Simulation summary

- hydrogen-passivated Si0.5Ge0.5(100)-2×1 surface with a single H bonded to every dimer atom, etch step (*Si)Ge(OH)3 + H2O(g) → *SiH + Ge(OH)4(g) (H2O breaking the last Ge-Si back bond; once the site has reacted with 2 H2O), at the Ge that starts bonded to O at 1.78, O at 1.79, O at 1.80 and Si at 2.39 Å, whose 2.39 Å bond breaks, 1.22 nm² cell: HSE06-D3(BJ)//r²SCAN+rVV10 with a CCSD(T) cluster correction (remark: r2SCAN+rVV10 missed its lab check on barriers; a higher saddle may lie on the way; one random arrangement of the alloy; the saddle covers only part of the step) Ea (from the adsorbed state) 2.02 eV, transition-state energy relative to the separated reactants 1.62 eV
- WCl5 adsorption complex on O-terminated TiN(111), with the O overlayer continuing the N sublattice at 1 ML and one third of its atoms bonded to H, coverage 1.08 per nm², intact: r²SCAN+rVV10 (remark: an idealized termination) surface deformation energy 0.16 eV, energy cost of distorting the adsorbate from its free geometry to its adsorbed geometry 0.30 eV, adsorbate-slab interaction energy, excluding deformation energies -1.81 eV, E_ads,nl (nonlocal dispersion part of the adsorption energy) -0.51 eV, change in vibrational zero-point energy (ZPE) due to adsorption 0.01 eV, highest harmonic vibrational frequency of the adsorbate 423 cm^-1
- isolated neutral Ti–Ni atom pair, lowest electronic state found, positive if the Ni end is positive: scalar-relativistic r²SCAN dipole moment at a separation of 0.5 Å -1.08 D, dipole moment at a separation of 0.6 Å -3.07 D, dipole moment at a separation of 0.7 Å -3.79 D, dipole moment at a separation of 0.8 Å -4.18 D, dipole moment at a separation of 0.9 Å -3.65 D, dipole moment at a separation of 1 Å -3.88 D
- amorphous InGaZnO4 with a low mass density of 5.53 g cm⁻³, O atom (bonded to 3 Ga and 1 Zn; 3.28 Å from the defect) at interstitial H (charge -1; as a hydroxyl; nearest metals In at 2.5 Å, In at 2.7 Å, Ga at 2.9 Å, In at 3.0 Å and Ga at 3.0 Å): HSE06 on r²SCAN geometries (remark: such values missed their lab check; a learned potential made the glass; it may ionize in a larger cell; metals trap two of the electrons, and in HSE06 such forms are almost never as stable as charge +1) oxygen-17 quadrupolar coupling C_Q 4.20 MHz
- SnOCl⁺(g) dissociating from its rearranged geometry to SnCl⁺(g) and O(g): ωB97M-V//ωB97X-D3(BJ) (remark: not checked against measurements) dissociation energy at 0 K 1.87 eV
- reaction Ru(EtCp)* + O* → Ru* + cyclo[C(CH2CH3)(O)CHCHCHCH]* on Ru(10-15): RPBE//rev-vdW-DF2 (remark: this method puts whole depositions too far uphill) energy change of the surface reaction, each species adsorbed on its own 1.96 eV
- SiOCH model surface of methylated a-SiO2 (2.8 Si-CH3/nm², 1.4 OH/nm²), reaction [C4H12NSi]* + Ru(dmbd)(CO)3 → [C4H12NSi]Ru(dmbd)(CO)2* + CO (Ru(dmbd)(CO)3 = tricarbonyl(2,3-dimethylbutadiene)ruthenium) at a full inhibitor layer of bis(dimethylamino)dimethylsilane (bound by SiMe2(NMe2)2 + H* → SiC4H12N* + C2H7N; 0.7 per nm²), 1.45 nm² cell: rev-vdW-DF2//r²SCAN+rVV10 (remark: not checked against measurements; an unconfirmed saddle; one patch of a glass that a learned potential made; the slab may have a lower form) transition-state energy relative to the separated reactants 1.18 eV, activation barrier relative to the adsorbed state 1.72 eV
- amorphous indium gallium zinc oxide with an atomic ratio of In:Ga:Zn = 1:2:1, O atom (bonded to 3 In and 1 Ga at 1.94 to 2.46 Å), defect-free, quenched sample 4: LAK on r²SCAN geometries (remark: such values missed their lab check; a learned potential made the glass) oxygen-17 quadrupolar coupling C_Q 2.63 MHz
- gas-phase dissociation SbEt3 → SbEt2 + C2H5: CCSD(T)//ωB97X-D3(BJ) (remark: not checked against measurements) bond dissociation energy at 0 K 2.38 eV
- gas-phase reaction Co(CO)3(NO) → Co(CO)3 + NO: optB88-vdW//PBE0-D3(BJ) (remark: not checked against measurements) ΔH_298K of reaction 292.4 kJ mol⁻¹
- Pt(MeCp)Me3 adsorbed on amorphous Si3N4 with 4.3 NH2 and 4.3 NH per nm², coverage 0.86 per nm², intact: r²SCAN+rVV10 (remark: one small patch, and a learned potential made the glass; the surface is metastable, as it has a lower form) adsorbate net charge from Bader analysis -0.03 e, vacuum level shift ΔE_vac due to adsorption 0.28 eV
- bixbyite indium oxide (Ia-3), zirconium on the indium site (Zr_In), on the 24d site with 6 O neighbours at a mean 2.19 Å, with the pure elements as reservoirs: HSE (remark: a hybrid suits this metal reservoir poorly; not checked against measurements) midgap formation energy -6.76 eV, thermodynamically stable charge state at EF = E_VBM + Eg/2 1 e, formation energy at the VBM for charge state +1 -8.07 eV
- reaction Co(iPr-amd)2* → Co(CH3CH(CH2)NC(CH3)NCH(CH3)CH3)(iPr-amd)* + H* on Co/Si-terminated CoSi(100), iPr-amd: N,N'-diisopropylacetamidinate: rev-vdW-DF2 (remark: this method missed its lab check; close to its periodic image, so may depend on the cell's size; the barrier may be too low, as DFT didn't follow the whole path) forward activation barrier from the adsorbed reactant 0.52 eV
- H-covered Si(111), reaction GeH2(g) + H* → GeH3* (insertion in a surface bond) at a surface Si atom, 1.15 nm² cell: RPBE//r²SCAN+rVV10 (remark: not checked against measurements; a lower path may exist) activation energy Ea measured from the adsorbed state 0.11 eV, transition-state energy relative to the separated reactants -0.23 eV, Ea,rev 1.42 eV
- an adatom of O on free-standing monolayer GeS (puckered): rev-vdW-DF2 equilibrium charge state at midgap 0.00 e
- gas-phase reaction ScBr3 + H2O → ScBr2(OH) + HBr: PBE0-D3(BJ) (remark: not checked against measurements; the saddle lies below the separated products; the reactants first form a complex; the barrier from the reactants' complex may be much higher) ΔH‡ (298 K), one step, relative to separated reactants -19.6 kJ mol⁻¹, entropy of activation at 298 K and 1 bar (elementary step, from separated reactants) -123 J/(mol K)